Computed values

Zn3Si (space group Cmmm), at the lattice parameters of Cu3Si | BEEF-vdW (remark: doubtful) | mean Fermi velocity ⟨vF⟩ 12.33 10⁵ m/s
Cu5Mg (space group R32) | DFT-r2SCAN | electronic density of states near the Fermi level (within about 0.2 eV) 0.289 states/eV per atom | Drude plasma energy ħω_p averaged over directions 7.542 eV | Drude plasma frequency for light polarized in the basal plane 7.334 eV | Drude plasma energy ħω_p along the c axis 7.942 eV | direction-averaged ρλ 8.629 10⁻¹⁶ Ω m² | ab-plane ρ × λ 9.037 10⁻¹⁶ Ω m²
V6RhGa (space group Pm-3) | HISS | electronic density of states near the Fermi level (within about 0.2 eV) 0.609 states/eV per atom | isotropic shear modulus μ (Hill approximation) 75.54 GPa | Hill Young's modulus EH 204.1 GPa | elastic constant C11 399.4 GPa | elastic constant C12 142.8 GPa | elastic constant C44 52.21 GPa
YGa2AlAs4 (space group I-42m) | DFT-HSE06 | minimum optical phonon frequency ω_min at the Γ point (imaginary modes negative) 65.12 cm⁻¹
BaMgS2O8 (space group R-3) | SevenNet-0+D3(BJ) (machine-learned potential) | incompressibility 56 GPa
Mn4HgSTe4 (space group R3m) | HSE12 (remark: not the ground state) | calculated energy gap 1.22 eV
Ti2N2O (space group I4/mmm), at the lattice parameters of Zr2N2O | DFT-PBEsol (remark: without LO-TO splitting) | highest Γ-point phonon frequency 471 cm⁻¹
CoB2 (space group Pmmn) | DFT-HSE06 | cell volume per atom 7.6 Å3/atom